At the PET-OMAD-S (machine-learned potential) level, Ba1 Ca3 Pd1 [Pm3̄m] shows a K0 of 26 GPa.

According to PET-OMat-S+D3(BJ) (machine-learned potential), Al2 As3 In2 Sb1 [Cm] has a K0 of 58 GPa.

At the PET-MAD-S 1.6 (machine-learned potential) level, Cu2 Hg1 S2 Sn1 Te2 [Fmm2] shows a K0 of 56 GPa.

According to rVV10, ReTiMoS6 [P3m1] has a K0 of 54 GPa.

According to r²SCAN, H1 Na2 P1 S4 [P1] has a K0 of 13 GPa.

At the PBEsol level, Mg2PdH4 [I4/mmm] shows a K0 of 78 GPa.

According to MACE-MPA-0 (machine-learned potential), Cu2 Rh1 Ti1 [P4/nmm] has a K0 of 152 GPa.

At the PET-OMAD-S (machine-learned potential) level, Nb3 Se1 [Pm3̄n] shows a K0 of 160 GPa.

According to PBEsol, Cd2 Hg1 Mg1 Se4 [Pmm2] has a K0 of 50 GPa.

At the PBEsol level, CuInAl2Ga2O8 [Imm2] shows a K0 of 179 GPa.

According to PBEsol, Ag1 Cu3 Ga2 [P3m1] has a K0 of 121 GPa.

At the PBEsol level, Sc1 Ta2 Zn6 [P6/mmm] shows a K0 of 135 GPa.

At the PET-OMat-S (machine-learned potential) level, Cl1 P1 Sr2 [R3̄m] shows a K0 of 30 GPa.

According to PBEsol, Au1 Li1 Sc1 Tl1 [F4̄3m] has a K0 of 88 GPa.

At the PET-MAD-S 1.6+D3(BJ) (machine-learned potential) level, Te4Sb3AsBr4 [Cm] shows a K0 of 17 GPa.

According to PBEsol, Cu1 Rh3 Y2 [R3̄m] has a K0 of 155 GPa.